Ba2IrPt3Sb4 (space group P-4m2) by r2SCAN -> interband contribution to ε_2 at 3 eV 8.1, interband contribution to ε_2 at 5 eV 8.5
Cr₂VB₂ (space group P4/mbm) by r2SCAN -> interband contribution to ε_2 at 0.5 eV 64, interband contribution to ε_2 at 0.75 eV 42, interband contribution to ε_2 at 1 eV 36, interband contribution to ε_2 at 1.25 eV 30, interband contribution to ε_2 at 1.5 eV 27, interband contribution to ε_2 at 2 eV 27
Cm₂SiI₂ (space group P3̄m1) by r2SCAN+rVV10 -> interband contribution to ε_2 at 0.5 eV 8.0, interband contribution to ε_2 at 0.75 eV 4.8, interband contribution to ε_2 at 1 eV 6.0, interband contribution to ε_2 at 1.25 eV 7.2, interband contribution to ε_2 at 1.5 eV 5.3, interband contribution to ε_2 at 2 eV 3.2
Ga₂Ni₂Mg (space group P4/mbm) by r2SCAN -> interband contribution to ε_2 at 3 eV 11, interband contribution to ε_2 at 5 eV 14
TmBi (space group Fm-3m) by r2SCAN+rVV10 -> interband contribution to ε_2 at 0.5 eV 9.1, interband contribution to ε_2 at 0.75 eV 2.5, interband contribution to ε_2 at 1 eV 3.4, interband contribution to ε_2 at 1.25 eV 15, interband contribution to ε_2 at 1.5 eV 15, interband contribution to ε_2 at 2 eV 14
InPdRhHf (space group F4̄3m) by r2SCAN -> interband contribution to ε_2 at 0.5 eV 42, interband contribution to ε_2 at 0.75 eV 29, interband contribution to ε_2 at 1 eV 32, interband contribution to ε_2 at 1.25 eV 20, interband contribution to ε_2 at 1.5 eV 12, interband contribution to ε_2 at 2 eV 7.2
Al₆Ag₆Mg (space group P6/mmm) by r2SCAN -> interband contribution to ε_2 at 3 eV 12, interband contribution to ε_2 at 5 eV 3.2
AuAg₂Sr (space group R3m) by r2SCAN -> interband contribution to ε_2 at 0.5 eV 27, interband contribution to ε_2 at 0.75 eV 51, interband contribution to ε_2 at 1 eV 34, interband contribution to ε_2 at 1.25 eV 31, interband contribution to ε_2 at 1.5 eV 16, interband contribution to ε_2 at 2 eV 6.9
Nb₄HfSb₄ (space group I4/m) by r2SCAN -> interband contribution to ε_2 at 0.5 eV 50, interband contribution to ε_2 at 0.75 eV 42, interband contribution to ε_2 at 1 eV 32, interband contribution to ε_2 at 1.25 eV 25, interband contribution to ε_2 at 1.5 eV 21, interband contribution to ε_2 at 2 eV 20
Mg₂YAs₂ (space group P3̄m1) by r2SCAN -> interband contribution to ε_2 at 0.5 eV 0.25, interband contribution to ε_2 at 0.75 eV 1.5, interband contribution to ε_2 at 1 eV 3.4, interband contribution to ε_2 at 1.25 eV 9.4, interband contribution to ε_2 at 1.5 eV 4.0, interband contribution to ε_2 at 2 eV 2.9
YCuAuIn (space group F-43m) by r2SCAN -> interband contribution to ε_2 at 0.5 eV 16, interband contribution to ε_2 at 0.75 eV 20, interband contribution to ε_2 at 1 eV 31, interband contribution to ε_2 at 1.25 eV 31, interband contribution to ε_2 at 1.5 eV 35, interband contribution to ε_2 at 2 eV 23
Sn₃PdY (space group I4mm) by r2SCAN -> interband contribution to ε_2 at 3 eV 17, interband contribution to ε_2 at 5 eV 6.6
AlGa₂PdLa (space group I4̄m2) by r2SCAN -> interband contribution to ε_2 at 3 eV 12, interband contribution to ε_2 at 5 eV 9.8
MgAu4Zn2 (space group I4/mmm) by r2SCAN -> interband contribution to ε_2 at 3 eV 5.4, interband contribution to ε_2 at 5 eV 3.9
Y2FeSi (space group Amm2) by r2SCAN -> interband contribution to ε_2 at 0.5 eV 39, interband contribution to ε_2 at 0.75 eV 47, interband contribution to ε_2 at 1 eV 46, interband contribution to ε_2 at 1.25 eV 27, interband contribution to ε_2 at 1.5 eV 21, interband contribution to ε_2 at 2 eV 16
Ni2MnIrO8 (space group Cmmm) by r2SCAN+U -> interband contribution to ε_2 at 0.5 eV 20, interband contribution to ε_2 at 0.75 eV 19, interband contribution to ε_2 at 1 eV 14, interband contribution to ε_2 at 1.25 eV 13, interband contribution to ε_2 at 1.5 eV 12, interband contribution to ε_2 at 2 eV 9.2
Ru₃PuC (space group Pm3̄m) by r2SCAN -> interband contribution to ε_2 at 0.5 eV 50, interband contribution to ε_2 at 0.75 eV 48, interband contribution to ε_2 at 1 eV 30, interband contribution to ε_2 at 1.25 eV 20, interband contribution to ε_2 at 1.5 eV 18, interband contribution to ε_2 at 2 eV 27
Ga₂AuBaGe (space group I4mm) by r2SCAN -> interband contribution to ε_2 at 3 eV 17, interband contribution to ε_2 at 5 eV 5.7
Pd₃Sr₂Ge₂ (space group C2/m) by r2SCAN -> interband contribution to ε_2 at 3 eV 10, interband contribution to ε_2 at 5 eV 4.4
Rh3Pd (space group P4/mmm) by r2SCAN -> interband contribution to ε_2 at 3 eV 14, interband contribution to ε_2 at 5 eV 3.7
Ga₄Pd₅La₂ (space group Fmmm) by r2SCAN -> interband contribution to ε_2 at 3 eV 9.3, interband contribution to ε_2 at 5 eV 7.2
HfNbSi (space group I4/mmm) by r2SCAN -> interband contribution to ε_2 at 0.5 eV 41, interband contribution to ε_2 at 0.75 eV 34, interband contribution to ε_2 at 1 eV 34, interband contribution to ε_2 at 1.25 eV 30, interband contribution to ε_2 at 1.5 eV 28, interband contribution to ε_2 at 2 eV 24
AuCu₂Y₃ (space group P3̄m1) by r2SCAN -> interband contribution to ε_2 at 0.5 eV 61, interband contribution to ε_2 at 0.75 eV 50, interband contribution to ε_2 at 1 eV 30, interband contribution to ε_2 at 1.25 eV 13, interband contribution to ε_2 at 1.5 eV 7.0, interband contribution to ε_2 at 2 eV 5.1
RhRu₃ (space group Pmmn) by r2SCAN -> interband contribution to ε_2 at 0.5 eV 105, interband contribution to ε_2 at 0.75 eV 72, interband contribution to ε_2 at 1 eV 48, interband contribution to ε_2 at 1.25 eV 49, interband contribution to ε_2 at 1.5 eV 51, interband contribution to ε_2 at 2 eV 56